Computed values

| formula | system | theory | remark | energy relative to the R3m phase [meV/atom] |
|---|---|---|---|---|
| moissanite-6H (SiC) | initial symmetry P63mc, configuration 2 | GGA-PBE | doubtful: it includes the strain energy of another functional's geometry | -0.32 |